Calculated properties

## gaseous Ti(NCO)4, name: tetrakis(isocyanato)titanium
ωB97M-V//ωB97X-D3(BJ) results
remark: not checked against measurements
IP_vert: 11.02 eV
first adiabatic ionization energy: 10.59 eV
electron affinity (vertical): 2.42 eV
adiabatic electron affinity E_ea: 3.15 eV